Computed values

an isolated neutral Se–Tl atom pair (lowest electronic state found, relative to the separate atoms) was studied in scalar-relativistic PBE0 (remark: not checked against measurements), where its interaction potential at an internuclear distance of 0.35 Å equals 9443.6 eV, its interaction potential at an internuclear distance of 0.4 Å equals 6521.3 eV, its interaction potential at an internuclear distance of 0.45 Å equals 4605.9 eV, its interaction potential at an internuclear distance of 0.5 Å equals 3280.1 eV, its interaction potential at an internuclear distance of 0.6 Å equals 1749.6 eV and its interaction potential at an internuclear distance of 0.7 Å equals 1011.1 eV.

an isolated pair of neutral Ar and Ge atoms (lowest electronic state found, relative to the separate atoms) was studied in scalar-relativistic r2SCAN (remark: not checked against measurements), where its interaction potential at an internuclear distance of 1.1 Å equals 67.12 eV, its interaction potential at an internuclear distance of 1.2 Å equals 44.93 eV, its interaction potential at an internuclear distance of 1.3 Å equals 29.97 eV, its interaction potential at an internuclear distance of 1.4 Å equals 19.99 eV, its interaction potential at an internuclear distance of 1.5 Å equals 13.36 eV and its interaction potential at an internuclear distance of 1.6 Å equals 8.956 eV.

Within scalar-relativistic ωB97M-V, an isolated neutral Kr–Re atom pair (lowest electronic state found, relative to the separate atoms) (remark: not checked against measurements) is found to have an interaction potential at an internuclear distance of 0.35 Å of 9189.7 eV, an interaction potential at an internuclear distance of 0.4 Å of 6302.6 eV, an interaction potential at an internuclear distance of 0.45 Å of 4449.5 eV, an interaction potential at an internuclear distance of 0.5 Å of 3178.3 eV, an interaction potential at an internuclear distance of 0.6 Å of 1666.2 eV and an interaction potential at an internuclear distance of 0.7 Å of 942.8 eV.

an isolated neutral Li–As atom pair (lowest electronic state found, relative to the separate atoms) was studied in scalar-relativistic PBE0 (remark: not checked against measurements), where its interaction potential at an internuclear distance of 0.35 Å equals 573.7 eV, its interaction potential at an internuclear distance of 0.4 Å equals 419.1 eV, its interaction potential at an internuclear distance of 0.45 Å equals 313.7 eV, its interaction potential at an internuclear distance of 0.5 Å equals 237.1 eV, its interaction potential at an internuclear distance of 0.6 Å equals 136.8 eV and its interaction potential at an internuclear distance of 0.7 Å equals 81.00 eV.

Within scalar-relativistic Hartree-Fock, an isolated neutral Fe–Au atom pair (lowest electronic state found, relative to the separate atoms) (remark: not checked against measurements) is found to have an interaction potential at an internuclear distance of 0.35 Å of 7396.1 eV, an interaction potential at an internuclear distance of 0.4 Å of 5013.0 eV, an interaction potential at an internuclear distance of 0.45 Å of 3521.0 eV, an interaction potential at an internuclear distance of 0.5 Å of 2542.0 eV, an interaction potential at an internuclear distance of 0.6 Å of 1372.0 eV and an interaction potential at an internuclear distance of 0.7 Å of 753.6 eV.

an isolated neutral Mg–K atom pair (lowest electronic state found, relative to the separate atoms) was studied in scalar-relativistic LDA (remark: not checked against measurements), where its interaction potential at an internuclear distance of 0.4 Å equals 1087.3 eV, its interaction potential at an internuclear distance of 0.45 Å equals 795.4 eV, its interaction potential at an internuclear distance of 0.5 Å equals 585.5 eV, its interaction potential at an internuclear distance of 0.6 Å equals 337.1 eV, its interaction potential at an internuclear distance of 0.7 Å equals 210.1 eV and its interaction potential at an internuclear distance of 0.8 Å equals 140.5 eV.

Within scalar-relativistic Hartree-Fock, an isolated neutral Ar–Ga atom pair (lowest electronic state found, relative to the separate atoms) (remark: not checked against measurements) is found to have an interaction potential at an internuclear distance of 3 Å of 0.196 eV and an interaction potential at an internuclear distance of 3.25 Å of 0.097 eV.

Within scalar-relativistic CCSD(T), an isolated neutral Mg–Ga atom pair (lowest electronic state found, relative to the separate atoms) (remark: not checked against measurements) is found to have an interaction potential at an internuclear distance of 1.1 Å of 39.85 eV, an interaction potential at an internuclear distance of 1.2 Å of 27.34 eV, an interaction potential at an internuclear distance of 1.3 Å of 19.32 eV, an interaction potential at an internuclear distance of 1.4 Å of 13.92 eV, an interaction potential at an internuclear distance of 1.5 Å of 10.14 eV and an interaction potential at an internuclear distance of 1.6 Å of 7.414 eV.

Within scalar-relativistic r2SCAN, an isolated neutral F–Cl atom pair (lowest electronic state found, relative to the separate atoms) (remark: not checked against measurements) is found to have an interaction potential at an internuclear distance of 0.8 Å of 73.43 eV, an interaction potential at an internuclear distance of 0.9 Å of 39.69 eV, an interaction potential at an internuclear distance of 1 Å of 20.72 eV, an interaction potential at an internuclear distance of 1.1 Å of 9.929 eV, an interaction potential at an internuclear distance of 1.2 Å of 3.791 eV and an interaction potential at an internuclear distance of 1.3 Å of 0.352 eV.

Within scalar-relativistic PBE0, an isolated neutral Hf–Ta atom pair (lowest electronic state found, relative to the separate atoms) (remark: not checked against measurements; lacks spin-orbit coupling, which matters here) is found to have an interaction potential at an internuclear distance of 1.1 Å of 153.9 eV, an interaction potential at an internuclear distance of 1.2 Å of 93.91 eV, an interaction potential at an internuclear distance of 1.3 Å of 57.25 eV, an interaction potential at an internuclear distance of 1.4 Å of 34.10 eV, an interaction potential at an internuclear distance of 1.5 Å of 19.68 eV and an interaction potential at an internuclear distance of 1.6 Å of 10.83 eV.

Within scalar-relativistic Hartree-Fock, an isolated pair of neutral Ar and Cr atoms (lowest electronic state found, relative to the separate atoms) (remark: not checked against measurements) is found to have an interaction potential at an internuclear distance of 0.2 Å of 8303.1 eV, an interaction potential at an internuclear distance of 0.25 Å of 5265.5 eV, an interaction potential at an internuclear distance of 0.3 Å of 3453.9 eV, an interaction potential at an internuclear distance of 0.35 Å of 2357.7 eV, an interaction potential at an internuclear distance of 0.4 Å of 1654.6 eV and an interaction potential at an internuclear distance of 0.45 Å of 1192.3 eV.

Within scalar-relativistic r2SCAN, an isolated neutral Ag–In atom pair (lowest electronic state found, relative to the separate atoms) (remark: not checked against measurements) is found to have an interaction potential at an internuclear distance of 0.8 Å of 639.5 eV, an interaction potential at an internuclear distance of 0.9 Å of 402.5 eV, an interaction potential at an internuclear distance of 1 Å of 259.9 eV, an interaction potential at an internuclear distance of 1.1 Å of 170.0 eV, an interaction potential at an internuclear distance of 1.2 Å of 111.6 eV and an interaction potential at an internuclear distance of 1.3 Å of 72.59 eV.

Within scalar-relativistic ωB97M-V, an isolated pair of neutral C and Kr atoms (lowest electronic state found, relative to the separate atoms) (remark: not checked against measurements) is found to have an interaction potential at an internuclear distance of 1.5 Å of 4.551 eV, an interaction potential at an internuclear distance of 1.6 Å of 2.978 eV, an interaction potential at an internuclear distance of 1.8 Å of 1.289 eV, an interaction potential at an internuclear distance of 2 Å of 0.531 eV, an interaction potential at an internuclear distance of 2.2 Å of 0.184 eV and an interaction potential at an internuclear distance of 2.4 Å of 0.030 eV.

an isolated neutral B–Fe atom pair (lowest electronic state found, relative to the separate atoms) was studied in scalar-relativistic Hartree-Fock (remark: not checked against measurements), where its interaction potential at an internuclear distance of 1.4 Å equals 3.544 eV and its interaction potential at an internuclear distance of 1.5 Å equals 2.251 eV.

Within scalar-relativistic LDA, an isolated pair of neutral Ga and Rh atoms (lowest electronic state found, relative to the separate atoms) (remark: not checked against measurements) is found to have an interaction potential at an internuclear distance of 1.3 Å of 32.35 eV, an interaction potential at an internuclear distance of 1.4 Å of 18.13 eV, an interaction potential at an internuclear distance of 1.5 Å of 9.154 eV, an interaction potential at an internuclear distance of 1.6 Å of 3.509 eV, an interaction potential at an internuclear distance of 1.8 Å of -2.123 eV and an interaction potential at an internuclear distance of 2 Å of -3.982 eV.

Within scalar-relativistic CCSD(T), an isolated neutral Y–Tl atom pair (lowest electronic state found, relative to the separate atoms) (remark: not checked against measurements; lacks spin-orbit coupling, which matters here; less sure, as one determinant describes the pair poorly) is found to have an interaction potential at an internuclear distance of 2.2 Å of 2.249 eV.

Within scalar-relativistic CCSD(T), an isolated neutral H–C atom pair (lowest electronic state found, relative to the separate atoms) (remark: not checked against measurements) is found to have an interaction potential at an internuclear distance of 0.6 Å of 9.485 eV, an interaction potential at an internuclear distance of 0.7 Å of 2.886 eV, an interaction potential at an internuclear distance of 0.8 Å of -0.655 eV and an interaction potential at an internuclear distance of 0.9 Å of -2.471 eV.

an isolated pair of neutral Li and Na atoms (lowest electronic state found, relative to the separate atoms) was studied in scalar-relativistic LDA (remark: not checked against measurements), where its interaction potential at an internuclear distance of 1.2 Å equals 5.194 eV, its interaction potential at an internuclear distance of 1.3 Å equals 3.704 eV, its interaction potential at an internuclear distance of 1.4 Å equals 2.688 eV, its interaction potential at an internuclear distance of 1.5 Å equals 1.946 eV, its interaction potential at an internuclear distance of 1.6 Å equals 1.369 eV and its interaction potential at an internuclear distance of 1.8 Å equals 0.506 eV.

an isolated pair of neutral N and Bi atoms (lowest electronic state found, relative to the separate atoms) was studied in scalar-relativistic PBE0 (remark: not checked against measurements; lacks spin-orbit coupling, which matters here), where its interaction potential at an internuclear distance of 0.8 Å equals 193.0 eV, its interaction potential at an internuclear distance of 0.9 Å equals 121.2 eV, its interaction potential at an internuclear distance of 1 Å equals 77.09 eV, its interaction potential at an internuclear distance of 1.1 Å equals 48.02 eV, its interaction potential at an internuclear distance of 1.2 Å equals 28.58 eV and its interaction potential at an internuclear distance of 1.3 Å equals 15.91 eV.

an isolated neutral N–Ca atom pair (lowest electronic state found, relative to the separate atoms) was studied in scalar-relativistic Hartree-Fock (remark: not checked against measurements), where its interaction potential at an internuclear distance of 0.35 Å equals 927.6 eV, its interaction potential at an internuclear distance of 0.4 Å equals 674.5 eV, its interaction potential at an internuclear distance of 0.45 Å equals 507.5 eV, its interaction potential at an internuclear distance of 0.6 Å equals 224.1 eV, its interaction potential at an internuclear distance of 0.7 Å equals 126.9 eV and its interaction potential at an internuclear distance of 0.8 Å equals 72.83 eV.

an isolated neutral P–Tc atom pair (lowest electronic state found, relative to the separate atoms) was studied in scalar-relativistic ωB97M-V (remark: not checked against measurements), where its interaction potential at an internuclear distance of 1.8 Å equals -1.818 eV and its interaction potential at an internuclear distance of 2 Å equals -2.843 eV.

Within scalar-relativistic LDA, an isolated pair of neutral Mo and Au atoms (lowest electronic state found, relative to the separate atoms) (remark: not checked against measurements) is found to have an interaction potential at an internuclear distance of 2.4 Å of -2.988 eV.

an isolated neutral Si–In atom pair (lowest electronic state found, relative to the separate atoms) was studied in scalar-relativistic r2SCAN (remark: not checked against measurements), where its interaction potential at an internuclear distance of 2 Å equals -0.124 eV and its interaction potential at an internuclear distance of 2.2 Å equals -1.682 eV.

Within scalar-relativistic ωB97M-V, an isolated pair of neutral B and Ti atoms (lowest electronic state found, relative to the separate atoms) (remark: not checked against measurements) is found to have an interaction potential at an internuclear distance of 0.1 Å of 8163.0 eV, an interaction potential at an internuclear distance of 0.125 Å of 5740.7 eV, an interaction potential at an internuclear distance of 0.15 Å of 4245.4 eV, an interaction potential at an internuclear distance of 0.2 Å of 2524.0 eV, an interaction potential at an internuclear distance of 0.25 Å of 1593.7 eV and an interaction potential at an internuclear distance of 0.3 Å of 1052.3 eV.

Within scalar-relativistic ωB97M-V, an isolated pair of neutral Ti and Ni atoms (lowest electronic state found, relative to the separate atoms) (remark: not checked against measurements) is found to have an interaction potential at an internuclear distance of 1.1 Å of 35.80 eV, an interaction potential at an internuclear distance of 1.2 Å of 20.41 eV, an interaction potential at an internuclear distance of 1.3 Å of 11.27 eV, an interaction potential at an internuclear distance of 1.4 Å of 5.965 eV, an interaction potential at an internuclear distance of 1.5 Å of 2.943 eV and an interaction potential at an internuclear distance of 1.6 Å of 1.227 eV.

Within scalar-relativistic LDA, an isolated neutral N–Rb atom pair (lowest electronic state found, relative to the separate atoms) (remark: not checked against measurements) is found to have an interaction potential at an internuclear distance of 1.6 Å of 1.289 eV, an interaction potential at an internuclear distance of 1.8 Å of 0.221 eV, an interaction potential at an internuclear distance of 2 Å of -0.881 eV and an interaction potential at an internuclear distance of 2.2 Å of -1.384 eV.

an isolated neutral W–Os atom pair (lowest electronic state found, relative to the separate atoms) was studied in scalar-relativistic r2SCAN (remark: not checked against measurements; lacks spin-orbit coupling, which matters here), where its interaction potential at an internuclear distance of 1.8 Å equals -2.123 eV and its interaction potential at an internuclear distance of 2 Å equals -4.256 eV.

an isolated pair of neutral Ti and Re atoms (lowest electronic state found, relative to the separate atoms) was studied in scalar-relativistic LDA (remark: not checked against measurements), where its interaction potential at an internuclear distance of 0.7 Å equals 645.2 eV, its interaction potential at an internuclear distance of 0.8 Å equals 365.0 eV and its interaction potential at an internuclear distance of 0.9 Å equals 209.3 eV.

an isolated neutral Co–Pt atom pair (lowest electronic state found, relative to the separate atoms) was studied in scalar-relativistic r2SCAN (remark: not checked against measurements; r2SCAN's free Co atom has a configuration that isn't the lowest in CCSD(T); lacks spin-orbit coupling, which matters here), where its interaction potential at an internuclear distance of 1.6 Å equals 4.693 eV, its interaction potential at an internuclear distance of 1.8 Å equals -0.873 eV and its interaction potential at an internuclear distance of 2 Å equals -2.959 eV.

an isolated pair of neutral Be and Sc atoms (lowest electronic state found, relative to the separate atoms) was studied in scalar-relativistic r2SCAN (remark: not checked against measurements), where its interaction potential at an internuclear distance of 0.07 Å equals 10722.8 eV, its interaction potential at an internuclear distance of 0.1 Å equals 6350.8 eV, its interaction potential at an internuclear distance of 0.125 Å equals 4479.0 eV, its interaction potential at an internuclear distance of 0.15 Å equals 3326.0 eV, its interaction potential at an internuclear distance of 0.2 Å equals 2011.0 eV and its interaction potential at an internuclear distance of 0.25 Å equals 1294.2 eV.

an isolated neutral N–Re atom pair (lowest electronic state found, relative to the separate atoms) was studied in scalar-relativistic LDA (remark: not checked against measurements), where its interaction potential at an internuclear distance of 0.5 Å equals 776.8 eV, its interaction potential at an internuclear distance of 0.6 Å equals 424.9 eV and its interaction potential at an internuclear distance of 0.7 Å equals 236.4 eV.

an isolated neutral Sr–Nb atom pair (lowest electronic state found, relative to the separate atoms) was studied in scalar-relativistic Hartree-Fock (remark: not checked against measurements), where its interaction potential at an internuclear distance of 0.3 Å equals 9661.7 eV, its interaction potential at an internuclear distance of 0.35 Å equals 6465.0 eV, its interaction potential at an internuclear distance of 0.4 Å equals 4559.1 eV, its interaction potential at an internuclear distance of 0.45 Å equals 3304.9 eV, its interaction potential at an internuclear distance of 0.5 Å equals 2357.6 eV and its interaction potential at an internuclear distance of 0.6 Å equals 1292.9 eV.